First-principles data

With HSE06, we obtain for oxygen-vacancy–hydrogen complex near the interface of an amorphous HfO₂ film on amorphous In₃GaZn₂O₈ (depth in a-In₃GaZn₂O₈ = 2.9 Å, relative to interface 1) (remark: one site in one model; not checked against measurements) a binding energy (positive if bound) relative to a free H atom (charge +1 before and after) of 2.74 eV.
With r²SCAN, we obtain for an O vacancy with added H near the interface of amorphous SiO2 on amorphous InGaZnO4 (model 2) (3.4 Å into the amorphous InGaZnO4 from interface 2) (remark: one site in one model; includes a wider rearrangement of the stack; a lower structure may be missing; the passivant doesn't stay bonded at the defect; its depth differs with its charge; not checked against measurements) a binding energy (positive if bound) relative to a free H atom (Fermi level at the VBM of amorphous InGaZnO4) of 4.68 eV and a binding energy (positive if bound) relative to a free H atom (Fermi level at mid-gap of amorphous InGaZnO4) of 3.93 eV.
Calculations on Al_Zn-H complex near the a-HfO₂/a-InGaZn₄O₇ interface (depth in a-InGaZn₄O₇ = 2.3 Å, relative to interface 1) with HSE06 (remark: one site in one model; not checked against measurements) yield a binding energy (positive if bound) relative to a free H atom (Fermi level at the VBM of amorphous InGaZn4O7) of 5.02 eV, a binding energy (positive if bound) relative to a free H atom (Fermi level at mid-gap of amorphous InGaZn4O7) of 3.78 eV and a binding energy (positive if bound) relative to a free H atom (Fermi level at the CBM of amorphous InGaZn4O7) of 2.54 eV.
With HSE06, we obtain for W on Ga's site with added H near the interface of amorphous Al2O3 on amorphous InGaZnO4 (6.7 Å into the amorphous InGaZnO4 from interface 1) (remark: one site in one model; includes a wider rearrangement of the stack; not checked against measurements) a binding energy (positive if bound) relative to a free H atom (Fermi level at the VBM of amorphous InGaZnO4) of 5.28 eV, a binding energy (positive if bound) relative to a free H atom (Fermi level at mid-gap of amorphous InGaZnO4) of 3.97 eV and a binding energy (positive if bound) relative to a free H atom (Fermi level at the CBM of amorphous InGaZnO4) of 2.66 eV.
With r²SCAN, we obtain for an O dangling bond (backed by one Si) with added H near the interface of SiO2 on Si(001) (model 4) (depth in a-SiO₂ = 3.1 Å, relative to interface 2) (remark: one site in one model; a lower structure may be missing; the same calculation in HSE06 missed its lab check) a binding energy (positive if bound) relative to a free H atom (Fermi level at the VBM of Si) of 4.30 eV, a binding energy (positive if bound) relative to a free H atom (Fermi level at mid-gap of Si) of 3.92 eV and a binding energy (positive if bound) relative to a free H atom (Fermi level at the CBM of Si) of 3.55 eV.
Calculations on an O vacancy with added H near the interface of amorphous Al2O3 on amorphous In3GaZn2O8 (0.4 Å into the amorphous Al2O3 from interface 2) with HISS (remark: one site in one model; a nearby site is lower; a lower state of another sort isn't counted; includes a wider rearrangement of the stack; a lower structure may be missing; the passivant doesn't stay bonded at the defect; its depth differs with its charge; not checked against measurements) yield a binding energy (positive if bound) relative to a free H atom (Fermi level at the VBM of amorphous In3GaZn2O8) of 5.02 eV and a binding energy (positive if bound) relative to a free H atom (Fermi level at mid-gap of amorphous In3GaZn2O8) of 3.43 eV.
Calculations on N on O's site with added H near the interface of amorphous Al2O3 on amorphous InGaZn4O7 (6.4 Å into the amorphous InGaZn4O7 from interface 1) with HSE06 (remark: one site in one model; includes a wider rearrangement of the stack; not checked against measurements) yield a binding energy (positive if bound) relative to a free H atom (charge +2 before and after) of 3.79 eV, a binding energy (positive if bound) relative to a free H atom (charge +1 before and after) of 3.28 eV, a binding energy (positive if bound) relative to a free H atom (charge 0 before and after) of 4.73 eV, a binding energy (positive if bound) relative to a free H atom (Fermi level at the VBM of amorphous InGaZn4O7) of 4.84 eV and a binding energy (positive if bound) relative to a free H atom (Fermi level at the CBM of amorphous InGaZn4O7) of 3.18 eV.
Calculations on a Si dangling bond (backed by two Si and one O) with added H near the interface of HfO2/nitrided SiO2 on Si(001) (bottom interface Si(001)/SiO₂, no. 4, 0.4 Å on the Si side) with r²SCAN (remark: one site in one model; a lower structure may be missing; the same calculation in HSE06 missed its lab check) yield a binding energy (positive if bound) relative to a free H atom (charge 0 before and after) of 3.66 eV, a binding energy (positive if bound) relative to a free H atom (Fermi level at the VBM of Si) of 3.66 eV, a binding energy (positive if bound) relative to a free H atom (Fermi level at mid-gap of Si) of 3.66 eV and a binding energy (positive if bound) relative to a free H atom (Fermi level at the CBM of Si) of 3.66 eV.
Calculations on an O vacancy with added H near the interface of amorphous Al2O3 on amorphous InGa3Zn2O8 (0.3 Å into the amorphous InGa3Zn2O8 from interface 1) with HSE06 (remark: one site in one model; includes a wider rearrangement of the stack; a lower structure may be missing; the passivant doesn't stay bonded at the defect; its depth differs with its charge; not checked against measurements) yield a binding energy (positive if bound) relative to a free H atom (charge +2 before and after) of 0.20 eV, a binding energy (positive if bound) relative to a free H atom (Fermi level at the VBM of amorphous InGa3Zn2O8) of 5.33 eV, a binding energy (positive if bound) relative to a free H atom (Fermi level at mid-gap of amorphous InGa3Zn2O8) of 3.90 eV and a binding energy (positive if bound) relative to a free H atom (Fermi level at the CBM of amorphous InGa3Zn2O8) of 2.47 eV.
Calculations on Sn_Ga-H complex near the a-HfO₂/a-InGa₃Zn₂O₈ interface (depth in a-InGa₃Zn₂O₈ = 1.4 Å, relative to interface 1) with HISS (remark: one site in one model; includes a wider rearrangement of the stack; the passivant doesn't stay bonded at the defect; not checked against measurements) yield a binding energy (positive if bound) relative to a free H atom (charge +1 before and after) of 1.59 eV, a binding energy (positive if bound) relative to a free H atom (Fermi level at the VBM of amorphous InGa3Zn2O8) of 6.84 eV, a binding energy (positive if bound) relative to a free H atom (Fermi level at mid-gap of amorphous InGa3Zn2O8) of 4.93 eV and a binding energy (positive if bound) relative to a free H atom (Fermi level at the CBM of amorphous InGa3Zn2O8) of 3.03 eV.
Calculations on a Si dangling bond (backed by two C and one N) with added H near the interface of nitrided SiO2 on 4H-SiC(11-20) (0.7 Å into the 4H-SiC from interface 1) with HISS (remark: one site in one model; a lower structure may be missing; the same calculation in HSE06 missed its lab check) yield a binding energy (positive if bound) relative to a free H atom (charge 0 before and after) of 4.02 eV, a binding energy (positive if bound) relative to a free H atom (Fermi level at the VBM of 4H-SiC) of 2.38 eV, a binding energy (positive if bound) relative to a free H atom (Fermi level at mid-gap of 4H-SiC) of 4.02 eV and a binding energy (positive if bound) relative to a free H atom (Fermi level at the CBM of 4H-SiC) of 3.56 eV.